Simulation summary

Q: What does CCSD(T)//ωB97X-D3(BJ) give for the gas-phase dissociative ionization e⁻ + CClBr3 → CClBr2 + Br⁺ + 2 e⁻?
A: The thermochemical onset at 0 K is 13.93 eV.

Q: What does HSE06 ΔSCF on r2SCAN geometries give for an O atom (neighbours Zn at 1.98 Å (which has 6 O), In at 2.07 Å (6 O), In at 2.11 Å (6 O)) in amorphous In-Ga-Zn oxide (In:Ga:Zn = 5:1:3) (defect-free, quenched sample 1) (remark: not checked against measurements; a learned potential made the glass)?
A: The O 1s binding energy relative to the average for oxygen in the defect-free film is -0.92 eV.

Q: What does r2SCAN + transition-state theory with r2SCAN vibrations give for Al3Ni5 (space group Cmmm) (0.2 atomic percent excess aluminum, in the setting with a shorter than b) (remark: this method missed its lab check on diffusion in compounds; a lower path may exist)?
A: The activation energy for net-transport (not tracer) diffusion of Ni along the a axis at 300 °C is 2.34 eV, the lg D of Ni parallel to a at 100 °C, mass-transport diffusivity rather than tracer diffusivity, D in cm² s⁻¹ is -34.1, the lg D of Ni parallel to a at 300 °C, mass-transport diffusivity rather than tracer diffusivity, D in cm² s⁻¹ is -23.0, the lg D of Ni parallel to a at 400 °C, mass-transport diffusivity rather than tracer diffusivity, D in cm² s⁻¹ is -20.0, the pre-exponential factor of the net-transport (not tracer) diffusion coefficient of Ni along a is 0.004 cm²/s and the ΔV* for Ni diffusion ∥ a (net transport, not tracer) is 0.76 atomic volumes.

Task: estimate the CCSD(T)//ωB97X-D3(BJ) result for gaseous GaH3(SMe2) (name: (dimethyl sulfide)trihydridogallium) (remark: not checked against measurements).
Answer: VIE 9.96 eV

Task: estimate the LAK + Boltzmann transport with a constant mean free path result for Cd2PdCa (space group Pnma) (r2SCAN-optimized geometry with lattice parameters c < a < b) (remark: the same calculation in r2SCAN missed its lab check; the mean Hall coefficient's sign depends on the scattering that is assumed).
Answer: ordinary Hall coefficient R0 at 295 K in a weak field parallel to a (negative for electron-like carriers) -0.086 ×10⁻¹⁰ m³/C, ordinary RH at 295 K (H ∥ b, low-field limit, negative if electron-like) 0.191 ×10⁻¹⁰ m³/C, low-field ordinary Hall coefficient RH at 295 K for B ∥ c 3.58 ×10⁻¹⁰ m³/C and ordinary ⟨RH⟩ (295 K, B → 0, orientation average) 1.23 ×10⁻¹⁰ m³/C

Q: What does HSE06 hybrid DFT give for a substitutional Sn impurity at the Hf site (Sn_Hf) in hafnium silicate (space group I41/amd) (lowest formation energy configuration for each q) (remark: the supercell may bias an open shell's anisotropy; not checked against measurements)?
A: The minimum principal component of the elastic dipole tensor, charge state +1, Fermi level at the valence band maximum (positive for expansion) is -2.5 eV, the intermediate principal value of the elastic dipole tensor (positive = expansive) for charge state +1, Fermi level at the VBM is -0.4 eV and the highest elastic dipole principal value for the defect with charge +1, Fermi level at the top of the valence band (expansion positive) is 4.3 eV.

Task: estimate the HSE06 hybrid DFT result for a substitutional Sn impurity at the Hf site paired with an O monovacancy (Sn_Hf–V_O) in monoclinic hafnium oxide (3-fold Hf-coordinated O site, mean distance 2.08 Å, total magnetic moment 1 μB for q = +1 and 0 μB for q = 0) (remark: one charge is never the lowest (negative U); such energies were too low in their lab check).
Answer: classical (Franck-Condon) emission energy for radiative electron capture at charge +1 1.61 eV and Franck-Condon photoionization energy for electron release from charge 0 4.34 eV

Task: estimate the LAK on r2SCAN geometries result for a Zn atom (bonded to 4 O at 1.89 to 2.06 Å) in amorphous InGaZnO4 of low density (4.75 g/cm³) (defect-free, quenched sample 3) (remark: such values missed their lab check; a learned potential made the glass).
Answer: ⁶⁷Zn NQCC (C_Q) 27.6 MHz

Q: What does LAK ΔSCF on r2SCAN geometries give for an In atom (with a share of the trapped electrons; neighbours O at 2.10, 2.14, 2.19, 2.21 and 2.32 Å; nearest metal In at 3.00 Å; 2.23 Å from the defect) at an O vacancy (charge 0; the missing O was bonded to 3 In; nearest metals In at 1.8 Å, In at 2.2 Å, In at 2.3 Å, In at 2.8 Å and Ga at 3.8 Å) in indium gallium oxide (amorphous, 3 In per 1 Ga) (remark: not checked against measurements; a learned potential made the glass)?
A: The In 3d binding energy relative to the average for indium in the defect-free film is -0.35 eV.

Task: estimate the HSE06 ΔSCF on r2SCAN geometries result for Al on Ti's site next to interstitial H in anatase TiO2 (space group I41/amd) (charge 0, atom: Al with 6 O at 1.85 to 1.96 Å, part of the defect) (remark: such values missed their lab check, which had only other elements).
Answer: Al 2p core-level shift with respect to Al_Ti in the -1 charge state 0.11 eV

Task: estimate the HSE06 hybrid DFT result for interstitial F next to interstitial H in monoclinic ZrO2 (space group P21/c) (charge +1, spin 1/2, about C1 symmetry, nucleus: H with 1 O at 0.97 Å and 1 Zr at 2.42 Å, part of the defect, 4.41 Å from the atom with the most spin).
Answer: ¹H isotropic hyperfine coupling constant 0.08 MHz, ¹H anisotropic hyperfine constant b (A∥ = a + 2b) 0.82 MHz and site spin magnetisation (Voronoi-cell integration) 0.000 electrons

Q: What does transition-state theory on rev-vdW-DF2//r2SCAN+rVV10 (no better than guessing on published processes) give for the initial uptake of dicarbonyl(cyclopentadienyl)(ethyl)ruthenium after the inhibitor acetylacetone (enol) (100 Pa; a full layer wherever it stays) on clean Ru(0001) surface versus an a-SiO2 surface with 4.1 OH groups per nm² (p_precursor = 10 Pa) (remark: this method missed its lab check on sticking probabilities; first steps on ideal surfaces, not a film's selectivity; one patch of a glass that a learned potential made; the slab has a lower form; this approach missed its lab check on selectivity; uptake on Ru(0001) may be too high; uptake on SiO2 is rough)?
A: The log10 uptake rate on Ru(0001) minus log10 uptake rate on SiO2 at 150 °C is -6.8, the log10 uptake rate on Ru(0001) minus log10 uptake rate on SiO2 at 250 °C is -5.9 and the log10 uptake rate on Ru(0001) minus log10 uptake rate on SiO2 at 350 °C is -5.2.

Q: What does r2SCAN meta-GGA give for the 180° polarization domain wall on (31-40) in wurtzite-structure ZnO (array of kinks spaced 3.5 cells apart on an IDB*, wall moves as the kinks move, -4% equibiaxial strain in the (0001) plane) (remark: not checked against measurements)?
A: The wall energy is 237.4 mJ/m², the domain-wall sideways-motion barrier per unit area (entire wall advancing one step) is 107.9 mJ/m² and the ΔP (across the wall) is 205.4 μC/cm2.

Task: estimate the ωB97M-V//ωB97X-D3(BJ) result for the gas-phase dissociation AlCl2(NMe3)⁺ → AlCl2⁺ + NMe3 (remark: not checked against measurements).
Answer: dissociation energy D_0 3.44 eV

Task: estimate the HSE06 hybrid DFT result for an oxygen divacancy (V_O–V_O) in alpha-alumina (space group R-3c) (lowest formation energy configuration for each q) (remark: not checked against measurements).
Answer: minimum principal component of the elastic dipole tensor for q = 0 (positive = expansive) -6.7 eV, intermediate principal elastic dipole component, charge 0 (sign convention: positive = expansive) -2.5 eV and maximum eigenvalue of the elastic dipole tensor Pij for q = 0 (positive = expansive) -0.8 eV

Q: What does ωB97M(2)//PBE0-D3(BJ) give for the gas-phase reaction TeEt2 + NH3 → TeEt(NH2) + C2H6 (remark: not checked against measurements)?
A: The reaction enthalpy at 298 K is 18.4 kJ mol⁻¹.